Computed values

LiHgSn2P2 in #164 was studied in r²SCAN, where its volume equals 23.1 Å³ per atom.

Within r²SCAN+rVV10, KSc24Te27 in #189 is found to have a volume of 27.7 Å³ per atom.

AcAl2 in #227 was studied in r²SCAN, where its volume equals 24.4 Å³ per atom.

Ni4Ga3Ge in #229 was studied in r²SCAN, where its volume equals 12.0 Å³ per atom.